Task: estimate the DFT-r2SCAN result for Ga5PAsSb3 (R3m, rhombohedral) (at the lattice parameters of Al5PAsSb3).
Answer: lowest optical phonon at the zone centre (negative if imaginary) 37.62 cm⁻¹

Q: What does DFT-PBEsol give for ZnKP (P63/mmc, hexagonal)?
A: The lowest optical phonon at the zone centre (negative if imaginary) is 59.35 cm⁻¹.

Q: What does GFN1-xTB (tight binding) give for Ti3C2N (P-3m1, trigonal) (+2.4% strain along the [1-100] axis, no transverse cell relaxation)?
A: The lowest optical phonon at the zone centre (negative if imaginary) is 135.6 cm⁻¹.

Q: What does PET-OMat-S (machine-learned potential) give for Ni3Cd2Si (R-3m, rhombohedral) (at the lattice parameters of Mg2Ni3Si)?
A: The lowest optical phonon at the zone centre (negative if imaginary) is 110.0 cm⁻¹.

Task: estimate the DFT-HSE06 result for Cu3V (Pm-3m, cubic).
Answer: lowest optical phonon at the zone centre (negative if imaginary) 150.6 cm⁻¹

Q: What does DFT-PBEsol give for Nb2PbSrO8 (C2/m, monoclinic)?
A: The lowest optical phonon at the zone centre (negative if imaginary) is 64.02 cm⁻¹, the mean electronic relative permittivity is 3.777 and the long-wavelength refractive index (mean over directions) is 1.943.

Task: estimate the r2SCAN+D3(BJ) result for Bi4Se3 (R-3m, rhombohedral) (at the lattice parameters of Sb4Se3).
Answer: lowest optical phonon at the zone centre (negative if imaginary) 19.61 cm⁻¹

Q: What does DFT-r2SCAN give for PtCr3Hf2 (R-3m, rhombohedral)?
A: The lowest optical phonon at the zone centre (negative if imaginary) is 96.96 cm⁻¹.

Task: estimate the DFT-HSE06 result for AlCu2LaMg (I-4m2, tetragonal).
Answer: lowest optical phonon at the zone centre (negative if imaginary) 103.7 cm⁻¹

Q: What does DFT-HSE06 give for Al4AsSe3 (I4/mmm)?
A: The lowest optical phonon at the zone centre (negative if imaginary) is 88.79 cm⁻¹.

Q: What does r2SCAN+rVV10 give for BAl3N3Sb (P3m1, trigonal)?
A: The lowest optical phonon at the zone centre (negative if imaginary) is 45.33 cm⁻¹.

Task: estimate the DFT-PBEsol result for Zn2AsBr (I-42d, tetragonal) (at the lattice parameters of Zn2PBr).
Answer: lowest optical phonon at the zone centre (negative if imaginary) 39.18 cm⁻¹, mean electronic relative permittivity 7.595 and long-wavelength refractive index (mean over directions) 2.756

Task: estimate the DFT-r2SCAN result for Ga4N2PAs (I-4, tetragonal).
Answer: lowest optical phonon at the zone centre (negative if imaginary) 121.5 cm⁻¹, mean lattice thermal conductivity at 300 K 44.36 W/(m K), lattice thermal conductivity across the c axis at 300 K 45.46 W/(m K), lattice thermal conductivity along the c axis at 300 K 42.15 W/(m K) and mean lattice thermal conductivity at 300 K with a single isotope of each element 45.84 W/(m K)

Q: What does DFT-PBEsol give for ZnRhV (P4/nmm, tetragonal) (-3% (001) biaxial strain, out-of-plane dimension fixed)?
A: The lowest optical phonon at the zone centre (negative if imaginary) is 100.2 cm⁻¹.

Task: estimate the DFT-PBEsol result for NbCuO3 (R-3, rhombohedral).
Answer: lowest optical phonon at the zone centre (negative if imaginary) 73.35 cm⁻¹

Task: estimate the AM05 result for stannite Cu2HgGeS4 (I-42m) (+3.38% shear strain between [001] and [110]).
Answer: lowest optical phonon at the zone centre (negative if imaginary) 37.99 cm⁻¹

Q: What does DFT-PBEsol give for Ca2FeWO6 (Fm-3m)?
A: The lowest optical phonon at the zone centre (negative if imaginary) is -216.4 cm⁻¹.

Task: estimate the DFT-PBEsol result for Zn3PdN (Pm-3m, cubic) (remark: doubtful: two programs disagree under PBEsol).
Answer: lowest optical phonon at the zone centre (negative if imaginary) -69.06 cm⁻¹

Q: What does HSE06+D3 give for H4NBr phase III?
A: The lowest optical phonon at the zone centre (negative if imaginary) is 73.97 cm⁻¹.

Q: What does DFT-r2SCAN give for HgCd2Mg3Te6 (P3m1, trigonal)?
A: The lowest optical phonon at the zone centre (negative if imaginary) is 17.84 cm⁻¹, the mean lattice thermal conductivity at 300 K is 2.668 W/(m K) and the mean lattice thermal conductivity at 300 K with a single isotope of each element is 2.736 W/(m K).

Q: What does DFT-PBEsol give for hexagonal-diamond Ge (P63/mmc) (+2.4% biaxial strain in the (11-20) plane, other dimensions held)?
A: The lowest optical phonon at the zone centre (negative if imaginary) is 54.70 cm⁻¹.

Task: estimate the HSEsol result for TaNbSi2C4 (P3m1, trigonal) (uniaxially strained by -2.4% along [11-20]).
Answer: lowest optical phonon at the zone centre (negative if imaginary) 79.18 cm⁻¹

Task: estimate the DFT-HSE06 result for RhLaSi (P4/nmm, tetragonal) (remark: doubtful: it relaxed to a cell whose proportions differ from the given one's by over 8%).
Answer: lowest optical phonon at the zone centre (negative if imaginary) 105.1 cm⁻¹

Q: What does DFT-HSE06 give for SnMnF6 (Fm-3m, cubic) (remark: not the ground state; doubtful: two programs disagree under PBEsol)?
A: The lowest optical phonon at the zone centre (negative if imaginary) is -26.71 cm⁻¹.

Task: estimate the DFT-PBEsol result for GaAcF6 (R-3m, rhombohedral) (at 16 GPa).
Answer: lowest optical phonon at the zone centre (negative if imaginary) -124.6 cm⁻¹

Task: estimate the DFT-r2SCAN result for MgGa2SiO6 (I4/m).
Answer: lowest optical phonon at the zone centre (negative if imaginary) -350.6 cm⁻¹

Q: What does DFT-PBEsol give for Rb2PtS2 (Immm)?
A: The lowest optical phonon at the zone centre (negative if imaginary) is 59.47 cm⁻¹, the mean electronic relative permittivity is 5.551 and the long-wavelength refractive index (mean over directions) is 2.356.

Q: What does GFN1-xTB (tight binding) give for rutile ruthenium dioxide (under biaxial strain of -1.5% in the (001) plane)?
A: The lowest optical phonon at the zone centre (negative if imaginary) is 154.3 cm⁻¹.

Task: estimate the GFN1-xTB (tight binding) result for anti-CdI2-type Ti2O (P-3m1).
Answer: lowest optical phonon at the zone centre (negative if imaginary) 156.7 cm⁻¹

Task: estimate the DFT-PBEsol result for CuYOS (R-3m, rhombohedral).
Answer: lowest optical phonon at the zone centre (negative if imaginary) 84.06 cm⁻¹

Task: estimate the MACE-MPA-0 (machine-learned potential) result for YZnSn2 (P4/nmm) (-0.5% biaxial strain in the (001) plane).
Answer: lowest optical phonon at the zone centre (negative if imaginary) 49.00 cm⁻¹

Task: estimate the MACE-MPA-0 (machine-learned potential) result for NiSc2Mg (P4/mmm, tetragonal).
Answer: lowest optical phonon at the zone centre (negative if imaginary) 110.7 cm⁻¹